Computed values

Experiment gives unstrained HfO2 (monoclinic, P21/c) a thermal conductivity of 1.67 W/(m K) (311 K). At the PET-OMAD-S (machine-learned potential) level, HfO2 [Pca2_1, #29] (ε_[100] = +1%, uniaxial) shows a direction-averaged lattice contribution to the thermal conductivity at 300 K of 9.709 W/(m·K) and a mean phonon thermal conductivity κph at 300 K, excluding phonon-isotope scattering of 9.738 W/(m·K).

At the MS0 level, MoAs2 [Pa-3, #205] shows an average DOS within approximately ±0.4 eV of the Fermi level of 0.662 states/eV per atom, a spin polarization around the Fermi energy of 50.78 % and a maximum local spin moment of 2.143 Bohr magnetons.